First-principles data

| crystal | space group | system | theory | remark | vacuum work function [eV] |
|---|---|---|---|---|---|
| Ge2Te3(11-20) surface | R-3m, No. 166 | 8.1 Å thin film | LDA | - | 5.0 |
| Al4AgYGe2(10-10) surface | R-3m, No. 166 | 3.6 Å thin film | HSE06 | - | 4.3 |
| Ni7In3 | C2/m | (100) surface, 19.5 Å film | HSE06 | - | 4.2 |
| Al3Co2Ti(110) surface | P4/mmm, No. 123 | 4.0 Å thin film | r2SCAN | - | 4.5 |
| WTaO4 | Cm, No. 8 | two-dimensional crystal, 1L nanosheet | optB88-vdW | doubtful | 7.4 |
| Au3Co2Ti3(10-10) surface | P-62m, No. 189 | 17.6 Å thin film | HSEsol | - | 4.1 |
| InAu2(101) surface | I4/mcm, No. 140 | 11.4 Å thin film | r2SCAN+D3(BJ)-ATM | - | 4.6 |
| GaAu2Zr | - | film with its surfaces parallel to the (110) planes, thickness ≈ 9 Å, Pd substituted for the outermost Au | PBEsol | - | 4.0 |
| La2PdIn2 | C2/m | (010) surface, 4.0 Å film | r2SCAN | - | 3.3 |
| Al3CuIr2Ru2(11-20) surface | R-3m, No. 166 | 10.5 Å thin film | PBEsol | - | 4.9 |
| Ru6Hf2C(111) surface | Fm-3m, No. 225 | 18.3 Å thin film | r2SCAN+SOC | - | 4.7 |
| CoNi3 | P-6m2 | (11-20) surface, 3.7 Å film | PBEsol | - | 4.6 |